Simulation summary

Compound	Case	Method	Remark	EB(W 4f7/2) (EF = 0, calibrated to one experimental line) [eV]	W 4f7/2 binding energy shift relative to the substrate peak [eV]
clean W(110)	surface W atom (bonded to H and 10 W, and to B of the adsorbate; level with the adsorbate-free surface's top heavy atom; one of 2 alike) beside the adsorbed product of the step B2H6 → H* + B2H5* (B2H6 dissociates at its B-H bond), surface concentration Γ = 0.88 nm⁻²	PBEsol ΔSCF on r2SCAN+rVV10 geometries	its lab check passed, but had no case like this; the product may have lower forms	31.19	-0.20